DFT results

Within Tersoff (force field), wurtzite ZnO in P63mc (+1.8% shear strain between [1-100] and [11-20]) is found to have an energy relative to the unstrained structure of 0.559 meV atom⁻¹ and a stress in shear of 0.826 GPa.
Rb2CaThO4 in P2/m (+3.6% biaxial strain in the (010) plane) was studied in MS1, where its energy relative to the unstrained structure equals 18.70 meV atom⁻¹ and its direction-averaged in-plane stress σ_ip (positive for tension) equals 4.316 GPa.
BeZn3S4 in P-43m (-0.8% uniaxial strain along [001]) was studied in PET-OMat-S (machine-learned potential), where its energy relative to the unstrained structure equals 0.220 meV atom⁻¹ and its stress along the uniaxial loading direction (positive for tension) equals -0.511 GPa.
Sr₂PdCu in No. 160 (under biaxial strain of -3% in the (112̄0) plane) was studied in CHGNet 0.3.0 (machine-learned potential), where its energy relative to the unstrained structure equals 5.205 meV atom⁻¹ and its direction-averaged in-plane stress σ_ip (positive for tension) equals -0.912 GPa.
GaAl₂P₃ in No. 156 (uniaxial [0001] strain of -0.8%) was studied in PBEsol, where its energy relative to the unstrained structure equals 0.651 meV atom⁻¹ and its stress along the uniaxial loading direction (positive for tension) equals -1.209 GPa.
D022 VPt₃ (under biaxial strain of +3% in the (100) plane) was studied in MEAM (force field), where its energy relative to the unstrained structure equals 28.52 meV atom⁻¹ and its direction-averaged in-plane stress σ_ip (positive for tension) equals 11.61 GPa.
Zr₃S₃SeTe₂ in No. 8 (under biaxial strain of +3% in the (001) plane) was studied in optPBE-vdW, where its energy relative to the unstrained structure equals 18.87 meV atom⁻¹ and its direction-averaged in-plane stress σ_ip (positive for tension) equals 3.585 GPa.
Within LDA, cubic Na3Sb in Fm-3m (-1% uniaxial strain along [001]) is found to have an energy relative to the unstrained structure of 0.095 meV atom⁻¹ and a stress along the uniaxial loading direction (positive for tension) of -0.103 GPa.
Within LDA, Sr₅MgO₆ in No. 12 (+3% biaxial (100) strain at constant perpendicular cell length) is found to have an energy relative to the unstrained structure of 20.86 meV atom⁻¹ and a direction-averaged in-plane stress σ_ip (positive for tension) of 6.859 GPa.
Within PBEsol, KNa2Au3P2 in R-3m (+1.5% shear strain between [1-100] and [0001]) is found to have an energy relative to the unstrained structure of 0.263 meV atom⁻¹ and a stress in shear of 0.248 GPa.
Within PBEsol, RbLi₂BiBr₃Cl₃ in No. 1 (+1% biaxial (100) strain at constant perpendicular cell length) is found to have an energy relative to the unstrained structure of 0.578 meV atom⁻¹ and a direction-averaged in-plane stress σ_ip (positive for tension) of 0.288 GPa.
Within GFN1-xTB (tight binding), beta-Ga₂O₃ (uniaxially strained by -2.4% along [100], zero transverse strain) is found to have an energy relative to the unstrained structure of 3.576 meV atom⁻¹ and a stress along the uniaxial loading direction (positive for tension) of -4.439 GPa.
K₂SrSnS₄ in No. 121 (-4.5% biaxial (001) strain at constant perpendicular cell length) was studied in PBEsol, where its energy relative to the unstrained structure equals 20.78 meV atom⁻¹ and its direction-averaged in-plane stress σ_ip (positive for tension) equals -3.228 GPa.
SC16 GaAs (uniaxial [001] strain of +3%) was studied in r²SCAN50, where its energy relative to the unstrained structure equals 8.796 meV atom⁻¹ and its stress along the uniaxial loading direction (positive for tension) equals 4.458 GPa.
Within PET-MAD-S 1.6 (machine-learned potential), Cd₄ZnSTe₄ in No. 160 (-1.5% biaxial (112̄0) strain at constant perpendicular cell length) is found to have an energy relative to the unstrained structure of 4.607 meV atom⁻¹ and a direction-averaged in-plane stress σ_ip (positive for tension) of -1.587 GPa.
Within MEAM (force field), L12 CrNi₃ in No. 221 (uniaxial [001] strain of -1%) is found to have an energy relative to the unstrained structure of 0.428 meV atom⁻¹ and a stress along the uniaxial loading direction (positive for tension) of -1.222 GPa.
Within rigid-ion Morse (force field), TiO2-II in Pbcn (+1.8% shear strain between [001] and [100]) is found to have an energy relative to the unstrained structure of 1.405 meV atom⁻¹ and a stress in shear of 2.403 GPa.
Within r2SCAN, Li₂MgHgF₆ in No. 146 (uniaxial [0001] strain of +1%) is found to have an energy relative to the unstrained structure of 0.225 meV atom⁻¹ and a stress along the uniaxial loading direction (positive for tension) of 0.640 GPa.
4H-SnS₂ (+2% biaxial (0001) strain at constant perpendicular cell length) was studied in r²SCAN+D3(BJ), where its energy relative to the unstrained structure equals 9.086 meV atom⁻¹ and its direction-averaged in-plane stress σ_ip (positive for tension) equals 3.117 GPa.
Zr₂P₂O in No. 12 (under biaxial strain of -2% in the (100) plane) was studied in PET-MAD-S 1.6 (machine-learned potential), where its energy relative to the unstrained structure equals 10.82 meV atom⁻¹ and its direction-averaged in-plane stress σ_ip (positive for tension) equals -4.678 GPa.
Within PBEsol, Na3HF2 in Immm (+1.6% uniaxial strain along [001]) is found to have an energy relative to the unstrained structure of 0.632 meV atom⁻¹ and a stress along the uniaxial loading direction (positive for tension) of 0.983 GPa.
Ag₃Tl₂BiO₆ in No. 12 (under biaxial strain of +1.6% in the (100) plane) was studied in vdW-DF-cx, where its energy relative to the unstrained structure equals 1.651 meV atom⁻¹ and its direction-averaged in-plane stress σ_ip (positive for tension) equals 1.055 GPa.
Within PBEsol, Ag₂HgGeS₄ in No. 121 (-3% biaxial (001) strain at constant perpendicular cell length) is found to have an energy relative to the unstrained structure of 18.71 meV atom⁻¹ and a direction-averaged in-plane stress σ_ip (positive for tension) of -4.774 GPa.
MgZn₂S₃ in No. 119 ([001], [110] shear strain component = +2.25%) was studied in vdW-DF-cx, where its energy relative to the unstrained structure equals 1.139 meV atom⁻¹ and its stress in shear equals 0.782 GPa.
YBiO2I2 in P4mm (+3% biaxial strain in the (001) plane) was studied in r²SCAN+D3(BJ), where its energy relative to the unstrained structure equals 17.82 meV atom⁻¹ and its direction-averaged in-plane stress σ_ip (positive for tension) equals 3.785 GPa.
AlBAs2 in P-4m2 (+1% biaxial strain in the (001) plane, other dimensions held) was studied in TM, where its energy relative to the unstrained structure equals 2.387 meV atom⁻¹ and its direction-averaged in-plane stress σ_ip (positive for tension) equals 2.116 GPa.
Within r2SCAN, AgAlSe₂ in No. 156 (uniaxial [11̄00] strain of +1.5%) is found to have an energy relative to the unstrained structure of 1.143 meV atom⁻¹ and a stress along the uniaxial loading direction (positive for tension) of 1.123 GPa.
Within r²SCAN+SOC, Ag₂HgSnS₃Se in No. 8 (uniaxially strained by +2% along [010], zero transverse strain) is found to have an energy relative to the unstrained structure of 2.335 meV atom⁻¹ and a stress along the uniaxial loading direction (positive for tension) of 1.458 GPa.
Within MACE-MPA-0+D3(BJ) (machine-learned potential), InGa5B2Sb8 in R3m (-2% uniaxial strain along [11-20]) is found to have an energy relative to the unstrained structure of 2.020 meV atom⁻¹ and a stress along the uniaxial loading direction (positive for tension) of -1.205 GPa.
Within optPBE-vdW, GeSb₄Se₇ in No. 164 ([11̄00], [0001] shear strain component = +3%) is found to have an energy relative to the unstrained structure of 1.520 meV atom⁻¹ and a stress in shear of 0.604 GPa.
Within rev-vdW-DF2, kesterite Cu2ZnGeS4 in I-4 (+3% biaxial strain in the (110) plane, other dimensions held) is found to have an energy relative to the unstrained structure of 18.08 meV atom⁻¹ and a direction-averaged in-plane stress σ_ip (positive for tension) of 4.576 GPa.
Na₂CdSnS₄ in No. 82 ([110], [001] shear strain component = +2.25%) was studied in r2SCAN, where its energy relative to the unstrained structure equals 0.707 meV atom⁻¹ and its stress in shear equals 0.378 GPa.